DFT results

Compound & Symmetry & Case & Theory & Surface energy per unit area [J/m2] \\
\hline
CsAlTe2 & I4/mcm, tetragonal & (100) surface plane & r2SCAN+rVV10 & 0.3 \\